Computed values

Q: What does r2SCAN+D3(BJ) give for VSn$_3$S$_8$ [P3m1, #156]?
A: The mass per unit volume is 4.224 g/cm^3, the average nearest-neighbour interatomic distance is 2.519 Å, the cell parameter a is 3.587 Å and the avg. NN distance at the V site (6 neighbors) is 2.430 Å.

Task: estimate the DFT-r2SCAN result for CrGa [P2$_1$, #4].
Answer: mass per unit volume 6.896 g/cm^3, average nearest-neighbour interatomic distance 2.694 Å, cell parameter a 4.446 Å, cell length b 5.444 Å, c-axis lattice parameter 4.844 Å and lattice angle β of the conventional cell 90.01 °

Task: estimate the DFT-r2SCAN result for Cu$_3$BiTe$_4$ [I$\bar{4}$2m, #121].
Answer: mass per unit volume 6.595 g/cm^3, average nearest-neighbour interatomic distance 2.609 Å, cell parameter a 6.128 Å, c-axis lattice parameter 12.21 Å and avg. NN distance at the Te site (3 neighbors) 2.564 Å

Q: What does DFT-PBEsol give for MgCdZn$_4$S$_6$ [P3m1, #156]?
A: The mass per unit volume is 3.957 g/cm^3, the average nearest-neighbour interatomic distance is 2.345 Å, the cell parameter a is 3.866 Å, the c-axis lattice parameter is 19.15 Å and the avg. NN distance at the S site (4 neighbors) is 2.378 Å.

Task: estimate the DFT-HSE06 result for RbKPb2Bi2 [P3m1].
Answer: mass per unit volume 6.359 g/cm^3, average nearest-neighbour interatomic distance 3.263 Å, cell parameter a 4.676 Å, c-axis lattice parameter 13.20 Å and avg. NN distance at the Bi site (3 neighbors) 3.074 Å

Q: What does DFT-r2SCAN give for W$_3$N [P6$_3$22, #182]?
A: The mass per unit volume is 17.67 g/cm^3, the average nearest-neighbour interatomic distance is 2.098 Å, the cell parameter a is 5.088 Å, the c-axis lattice parameter is 4.740 Å and the avg. NN distance at the W site (2 neighbors) is 2.098 Å.

Q: What does DFT-HSE06 give for Pb4MgSe3Te2 [R-3m]?
A: The mass per unit volume is 7.563 g/cm^3, the average nearest-neighbour interatomic distance is 3.050 Å, the cell parameter a is 4.356 Å, the c-axis lattice parameter is 53.93 Å and the avg. NN distance at the Mg site (6 neighbors) is 2.880 Å.

Q: What does DFT-PBEsol give for VFeCoSi [P4$_2$22, #93]?
A: The mass per unit volume is 7.369 g/cm^3, the average nearest-neighbour interatomic distance is 2.385 Å, the cell parameter a is 5.616 Å, the c-axis lattice parameter is 5.540 Å and the V-site bond distance averaged over the first neighbor shell is 2.537 Å.

Task: estimate the DFT-r2SCAN result for LiVPb$_2$O$_6$ [R3, #146].
Answer: mass per unit volume 7.486 g/cm^3, average nearest-neighbour interatomic distance 1.967 Å, cell parameter a 5.437 Å and avg. NN distance at the V site (6 neighbors) 1.928 Å

Task: estimate the r2SCAN+D3(BJ) result for C$_8$H$_{10}$Sb$_2$ [P2$_1$/c, #14].
Answer: mass per unit volume 2.906 g/cm^3, average nearest-neighbour interatomic distance 1.235 Å, cell parameter a 6.910 Å, cell length b 5.908 Å, c-axis lattice parameter 10.22 Å and lattice angle β of the conventional cell 106.7 °

Task: estimate the DFT-r2SCAN result for Y$_2$ScIrIn$_3$Sn$_2$ [Amm2, #38].
Answer: mass per unit volume 7.839 g/cm^3, average nearest-neighbour interatomic distance 2.851 Å, cell parameter a 4.357 Å, cell length b 12.81 Å, c-axis lattice parameter 7.569 Å and In-site bond distance averaged over the first neighbor shell 3.113 Å

Q: What does DFT-r2SCAN give for CaAu$_3$Ni$_2$ [P6/mmm, #191]?
A: The mass per unit volume is 11.64 g/cm^3, the average nearest-neighbour interatomic distance is 2.686 Å, the cell parameter a is 5.483 Å, the c-axis lattice parameter is 4.100 Å and the avg. NN distance at the Ca site (18 neighbors) is 3.337 Å.

Q: What does DFT-r2SCAN give for VWHf2C4 [R-3m]?
A: The mass per unit volume is 12.12 g/cm^3, the average nearest-neighbour interatomic distance is 2.194 Å, the cell parameter a is 3.137 Å, the c-axis lattice parameter is 30.84 Å and the avg. NN distance at the Hf site (6 neighbors) is 2.270 Å.

Task: estimate the r2SCAN+rVV10 result for In$_2$SbTe$_3$ [P$\bar{3}$m1, #164].
Answer: mass per unit volume 6.548 g/cm^3, average nearest-neighbour interatomic distance 2.930 Å, cell parameter a 4.266 Å, c-axis lattice parameter 23.63 Å and avg. NN distance at the In site (6 neighbors) 3.017 Å

Q: What does DFT-HSE06 give for Sn$_2$Cd$_3$S$_3$Se$_2$ [R3m, #160]?
A: The mass per unit volume is 4.589 g/cm^3, the average nearest-neighbour interatomic distance is 2.650 Å, the cell parameter a is 4.250 Å, the c-axis lattice parameter is 57.52 Å and the avg. NN distance at the Sn site (4 neighbors) is 2.837 Å.

Q: What does DFT-r2SCAN give for CaRhF$_6$ [R$\bar{3}$m, #166]?
A: The mass per unit volume is 4.383 g/cm^3, the average nearest-neighbour interatomic distance is 1.992 Å, the cell parameter a is 7.003 Å, the c-axis lattice parameter is 6.875 Å and the avg. NN distance at the Ca site (12 neighbors) is 2.623 Å.